r2SCAN meta-GGA gives monoclinic La3Si2O8F in C2/c, monoclinic a rms displacement along one axis at 0 K (La) of 0.034 Å, a rms displacement along one axis at 0 K (Si) of 0.041 Å, a rms displacement along one axis at 0 K (O) of 0.058 Å and a rms displacement along one axis at 0 K (F) of 0.071 Å.
r2SCAN with spin–orbit coupling predicts that orthorhombic Sr3Ga2P4 in Pnnm, orthorhombic (remark: The undoped crystal's own electrons and holes change the coefficient by 10 μV/K or more up to 10¹⁹ per cm³ at 900 K, and the second set's often at heavier doping and lower temperature too. Those values hang on the gap, and on giving electrons and holes the same relaxation time. r2SCAN usually makes a gap too narrow. HSE06 gives these bands a gap of 1.20 eV) has a undoped conductivity over relaxation time (600 K) of 0.0037 ×10¹⁸ per Ω m s and a undoped conductivity over relaxation time (900 K) of 0.084 ×10¹⁸ per Ω m s.
r2SCAN meta-GGA gives orthorhombic zirconium(IV) nitride (Zr3N4) in Pnma, orthorhombic a vibrational free energy (50 K) of 69 meV/atom, a vibrational free energy (100 K) of 67 meV/atom, a vibrational free energy (200 K) of 59 meV/atom, a vibrational free energy (298 K) of 44 meV/atom, a vibrational free energy (600 K) of -39 meV/atom and a vibrational free energy (1000 K) of -203 meV/atom.
r2SCAN+rVV10 gives monoclinic Ag2CdSiSe3S in Cm, monoclinic an energy above hull of 43 meV/atom, a cohesive energy of 3.40 eV/atom and a density of 5.33 g/cm³.
r2SCAN+rVV10 and r2SCAN gives monoclinic CsLiCl2 in C2/c, monoclinic an electron Frohlich coupling of 3.86, an electron polaron binding of 89 meV, an electron polaron mass of 1.1 m_e and a mean longitudinal polar phonon of 22 meV.
r2SCAN+rVV10 gives tetragonal MgHg2CdTe4 in I-42m, tetragonal a highest mode slope of 10.4 cm-1/GPa, a highest mode Gruneisen parameter of 1.75, a least Gruneisen parameter of modes from 50 cm-1 of -1.4 and a bulk modulus of 42 GPa.
r2SCAN meta-GGA gives antiperovskite Nd3InN in Pm-3m, cubic a mean on site force constant (Nd) of 100 N/m, a mean on site force constant (In) of 59 N/m and a mean on site force constant (N) of 108 N/m.
r2SCAN meta-GGA gives LaAg2 in Imma a highest phonon energy of 19 meV.